First-principles data

When cubic Mg3SnO (space group #221) is calculated with DFT (PBE), the ρ_calc is 4.075 g/cm^3, the nearest-neighbor distance averaged over all atoms is 2.377 Å, the unit-cell edge length a is 4.390 Å and the mean distance d_avg of the 2 nearest atoms from the Mg site is 2.195 Å.

We ran DFT (PBE) on orthorhombic Sn2GeSiO8 (space group #44) and found that its calculated minimum direct energy gap is 1.380 eV.

When rhombohedral Mg6HgS7 (space group #166) is calculated with MACE-MPA-0 (machine-learned potential) (remark: without LO-TO splitting), the highest Γ-point phonon frequency is 388 1/cm.

We ran DFT-LDA on NbW3S8 (space group P-6m2) (+2.4% biaxial strain in the (0001) plane) (remark: doubtful: the average over energy may be far from the value at the Fermi level itself, and can even change the other way) and found that its electronic density of states near the Fermi level (within about 0.4 eV) is 0.193 states/eV per atom.

We ran PBE+D3(BJ) on rhombohedral SbI3 (space group R-3) (at 4 GPa) and found that its unit-cell edge length a is 7.018 Å, its c-axis lattice parameter is 19.17 Å, its ρ_calc is 6.124 g/cm^3, its nearest-neighbor distance averaged over all atoms is 2.970 Å, its shortest center-to-vertex distance in the I coordination polyhedron is 2.970 Å and its first-shell I bond distance (max.) is 2.981 Å. Experimentally, SbI3 (R-3) at ambient pressure has a density of 4.85 g/cm³. Experimentally, SbI3 (trigonal (red), AsI3 type, R-3) at ambient pressure has a = 7.485, c = 20.93 Å (298 K, X-ray powder diffraction).

We ran DFT (PBEsol) on tetragonal calcium metatantalate (space group #136) (remark: doubtful) and found that its conduction-band effective mass is 2.34 mₑ.

We ran PBE+D3(BJ) on orthorhombic Mg3GeO4 (space group #65) (remark: doubtful) and found that its harmonic average of the effective mass of holes over crystal directions is 1.278 mₑ.

We ran DFT (PBEsol) on trigonal VSi5C6 (space group #156) (↑↓↑↓ spin stacking of (10-10) planes) and found that its ρ_calc is 3.457 g/cm^3 and its nearest-neighbor distance averaged over all atoms is 1.892 Å.